Calculated properties

Task: estimate the DFT-PBE result for Li3Zn (Fm-3m).
Answer: lowest q = 0 optical phonon frequency ν_opt (minus sign if imaginary) 173.4 cm-1